DFT results

- monoclinic Nd₄B₄O₁₁F₂ (space group C2/c): r2SCAN static dielectric constant 14.4
- monoclinic potassium heptafluoroprotactinate(V) (K₂PaF₇) (space group C2/c): r2SCAN static dielectric constant 11.3
- monoclinic Na₄FeO₃ (space group Cc): r²SCAN+U and HSE06 static dielectric constant 7.8
- orthorhombic TlAgSe (space group Pnma): r2SCAN static dielectric constant 43.4
- trigonal LaMnSbO₆ (space group P312): r²SCAN+U and HSE06 static dielectric constant 15.5
- SrVO2(PO4) (space group P21/c): r2SCAN static dielectric constant 12.4
- cubic BaGd₂O₄ (space group Fd3̄m): r²SCAN and HSE06 static dielectric constant 17.0
- trigonal MnInMoF₆ (space group P3̄1c): r²SCAN+U and HSE06 static dielectric constant 10.6
- monoclinic Cu₂ZnSiTe₃S (space group Cm): r2SCAN static dielectric constant 12.1
- orthorhombic Zn₄MnSe₄S (space group Imm2): r²SCAN and PBEsol+U static dielectric constant 9.9
- K3V5O14 (space group P31m): r2SCAN static dielectric constant 17.7
- Bi2Sb2Te3Se3 (space group R3m): r²SCAN and r²SCAN+rVV10 static dielectric constant 80.0
- monoclinic SrSnSiO₅ (space group C2/c): r2SCAN static dielectric constant 12.1
- rhodium sesquioxide(II): r2SCAN static dielectric constant 16.9
- Zn2Sc2O5 (space group R3m): r2SCAN static dielectric constant 15.8
- CuNbN2 (space group R-3m): r2SCAN static dielectric constant 367.0